- Ni2MgP (Pnma), (100) slab, d_slab = 16.0 Å: DFT-PBE vacuum work function 3.52 eV
- BiLiI4 (Imma), (110) slab, d_slab = 12.5 Å: hybrid DFT (HSE06) (remark: doubtful: differences from other cells or methods may come from unequal k-meshes, smearings or other settings) theoretical E_gap 2.77 eV
- AlKF4 (I-4m2): HSE06@PBE theoretical E_gap 8.59 eV
- rutile GeO2 (P42/mnm), (100) surface, 6.6 Å film: PBE+D3(BJ) (remark: doubtful: it includes the strain energy of another functional's geometry) γ_surf 1.17 J/m2